| compound | symmetry | system | functional | remark | result |
|---|---|---|---|---|---|
| Si–O bond cleavage by HF in the low-k organosilicate cluster model Si(CH<sub>3</sub>)(OH)<sub>2</sub>-OSiH<sub>3</sub> in aqueous solution | - | 2 further explicit waters, etchant at 1 mol/L, associative path | ωB97M-V/SMD//B3LYP-D4 | this method missed its lab check | electronic energy of the reactant complex relative to the separated reactants -34.9 kJ/mol; electronic energy of the first transition state relative to the separated reactants (Si-F forms and 2 H transfers) 8.1 kJ/mol; electronic energy of the first intermediate relative to the separated reactants (adduct) -0.4 kJ/mol; electronic energy of the second transition state relative to the separated reactants (2 H transfers) 3.4 kJ/mol; electronic energy of the second intermediate relative to the separated reactants (adduct) -19.8 kJ/mol; electronic energy of the third transition state relative to the separated reactants (Si-O breaks) -18.8 kJ/mol |
| gaseous Fe(O2CH) | - | name: (formato)iron | G0W0@ωB97X-D3(BJ)//ωB97X-D3(BJ) | not checked against measurements; a ground state's spin is unsure | binding energy of occupied level 7 (counted from the highest, with levels of like energy grouped) 12.6 eV; binding energy of occupied level 8 (counted from the highest, with levels of like energy grouped) 13.4 eV; binding energy of occupied level 9 (counted from the highest, with levels of like energy grouped) 14.3 eV; binding energy of occupied level 10 (counted from the highest, with levels of like energy grouped) 14.6 eV; binding energy of occupied level 11 (counted from the highest, with levels of like energy grouped) 14.8 eV; binding energy of occupied level 12 (counted from the highest, with levels of like energy grouped) 15.6 eV |
| the reaction Ru(Me-amd)2(CO)2* → Ru(Me-amd)(CO)2* + Me-amd* on Al-terminated RuAl(100) precovered with 1.9 Me-amd per nm² | - | 1.61 nm² cell, Me-amd: N,N'-dimethylacetamidinate | harmonic transition-state theory on RPBE//rev-vdW-DF2 | any barrier to entering the layer is left out; DFT didn't follow the whole path; may be too fast, as any rise to the separated fragments isn't counted | log10 of the reaction probability per collision from the gas (300 °C, if the layer doesn't block it) -26.3 |
| Mg3CdTe4 | P-43m | Ba on Cd's site, an ordered alloy | DD-RSH-CAM | this charge state isn't settled | distance from the Ba atom to its nearest neighbour, Te (charge +2) 3.34 Å; displacement of the Ba atom from the lattice site (charge +2) 0.88 Å; distance from the Ba atom to its nearest neighbour, Te (charge +1) 3.27 Å; displacement of the Ba atom from the lattice site (charge +1) 0.79 Å; distance from the Ba atom to its nearest neighbour, Te (charge 0) 3.25 Å; displacement of the Ba atom from the lattice site (charge 0) 0.05 Å |
| rutile-type TiO<sub>2</sub> with 2 substitutional Sc on the Ti sublattice and 1 vacancy on the O sublattice per 24-formula-unit cell | - | lowest arrangement found, stress-free, space group P1, the ideal rutile cell's axes a ≤ b | DFT-LDA | not checked against measurements; undoped rutile TiO2 comes out much too soft; includes local shifts around the defects | mean polar displacement of Ti along a 0.001 Å; mean polar displacement of Ti along b 0.007 Å; mean polar displacement of Ti along c 0.002 Å |
| HZO (HfZrO<sub>4</sub>) | Pc, No. 7 | complex formed by a carbon atom occupying an oxygen lattice site and a fluorine atom occupying an oxygen lattice site (CO–FO), polar orthorhombic phase, Hf and Zr in alternate (001) planes, charge 0, spin 1/2, on the O site with 1 Hf and 2 Zr at a mean 2.11 Å and the O site with 2 Hf and 2 Zr at a mean 2.19 Å, about C1 symmetry, nucleus: O with 2 Zr at 2.13 to 2.25 Å and 2 Hf at 2.15 to 2.25 Å, 2.55 Å from the atom with the most spin | PBEsol on HSE06 geometries | this charge is never the stable one | isotropic ¹⁷O hyperfine coupling a -24.2 MHz; axial ¹⁷O hyperfine coupling b (A∥ = a + 2b) -10.0 MHz; quadrupole coupling eQVzz/h of ¹⁷O -1.20 MHz; net spin on the atom (in its Voronoi cell) 0.067 electrons |
| single interstitial Mo atom in a-TeO<sub>2</sub> | - | mean over cells' lowest sites | DD-PBE0 on r2SCAN geometries | not checked against measurements; a learned potential made the glass; a charge between them is left out, as it didn't stay on the guest | transition level above valence band (+3/0) 2.20 eV |
| surface-hydroxylated α-Al<sub>2</sub>O<sub>3</sub>(0001) with bridge-bonded OH at an areal density of 15.3 nm⁻² | - | band of the bend of OH bonded to two Al (mixed with the bend of OH bonded to two Al and Hf; the highest in wavenumber of 3 such; one mode per cell) at the reacting site before the step O-H* + (O)2HfCl2* → (O)3HfCl* + HCl (earlier: HfCl4 binds at O-H and loses Cl as HCl, then the grafted group loses Cl as HCl to another O-H), 1.4 nm² cell | DFT (PBEsol) | not checked against measurements | infrared intensity (per cell, field normal to the surface) 0.0 km/mol |